DFT results

DFT-PBE predicts that AgCsO (I4/mmm) (on the lattice of RbAgO) has a hole effective mass (harmonic mean over directions) of 1.804 m₀.
DFT-r2SCAN predicts that zinc tin trioxide (R32) has a hole effective mass (harmonic mean over directions) of 1.660 m₀.
optB88-vdW predicts that GeSn3O8 (P2/m) has a hole effective mass (harmonic mean over directions) of 2.047 m₀.
DFT-PBE predicts that a two-dimensional crystal of tungsten(IV) telluride (+3% uniaxial strain along a shortest lattice vector, other dimensions held) has a hole effective mass (harmonic mean over directions) of 0.388 m₀, a strain energy per atom of 8.288 meV atom⁻¹ and a σ_2D (uniaxial, tensile positive) of 2.350 N/m.
DFT-r2SCAN predicts that InAl2Sc3Y2N8 (Pmm2) (+3.6% shear strain between [100] and [010]) has a hole effective mass (harmonic mean over directions) of 0.450 m₀, a strain energy per atom of 7.308 meV atom⁻¹ and a τ_shear of 5.558 GPa.
r²SCAN+D4 predicts that a two-dimensional crystal of BiInSb4Se6Te3 (+4.8% biaxial strain in its plane) has a hole effective mass (harmonic mean over directions) of 0.944 m₀.
PBEsol+D3(BJ) gives AlB3N4 (Imm2) (at 1 GPa) (remark: doubtful) a hole effective mass (harmonic mean over directions) of 1.130 m₀.
DFT-PBE gives AlInSc2N4 (Pmmm) a hole effective mass (harmonic mean over directions) of 0.385 m₀.
AM05 gives GeSn2N4 (P2_1/m) (+1.8% shear strain between [100] and [010]) (remark: doubtful) a hole effective mass (harmonic mean over directions) of 4.787 m₀.
DFT-PBEsol gives RbLiCu2Te2 (P-3m1) a hole effective mass (harmonic mean over directions) of 0.236 m₀.
DFT-PBE gives InGa5N6 (R3) (+1.6% biaxial strain in the (11-20) plane, other dimensions held) a hole effective mass (harmonic mean over directions) of 0.292 m₀, a strain energy per atom of 7.142 meV atom⁻¹ and a direction-averaged in-plane stress σ_ip (positive for tension) of 5.734 GPa.
optB88-vdW gives AlInCu2Te4 (I-4) (+2.4% uniaxial strain along [110]) a hole effective mass (harmonic mean over directions) of 0.134 m₀, a strain energy per atom of 2.878 meV atom⁻¹ and an axial stress under uniaxial loading (tensile positive) of 1.295 GPa.
DFT-PBEsol gives Cd2PbS3 (Cc) (Cc order) a hole effective mass (harmonic mean over directions) of 1.007 m₀ and an energy relative to the ordered Imm2 structure of -5.453 meV atom⁻¹.
DFT-PBEsol predicts that InGa6N7 (R-3m) (at 6 GPa) (remark: doubtful) has a hole effective mass (harmonic mean over directions) of 0.596 m₀.
RPBE predicts that SiGeO4 (P21) (+3% biaxial strain in the (001) plane) (remark: doubtful) has a hole effective mass (harmonic mean over directions) of 2.916 m₀.
DFT-PBE predicts that yttrium monoaluminate (Imma) (-2% biaxial strain in the (001) plane) has a hole effective mass (harmonic mean over directions) of 0.960 m₀.